Calculated properties

According to r2SCAN+rVV10, the reaction O-Hf(NEtMe)3* + HCOOH → O-Hf(NEtMe)2(O2CH)* + HNEtMe (co-reactant's ligand exchange; following O-H* + Hf(NEtMe)4 → O-Hf(NEtMe)3* + HNEtMe; the grafted Hf is bonded to one O and one OH of the surface) on SiO2(101) surface (α-cristobalite) bearing 4.9 OH/nm² as single silanols (1.63 nm² cell) (remark: this method missed its lab check on barriers; a higher saddle may lie on the way; a lower path may exist; includes a rearrangement after desorption; the saddle may be that of another motion) has an overall barrier (largest rise from any state to a later one, desorption included) of 0.54 eV.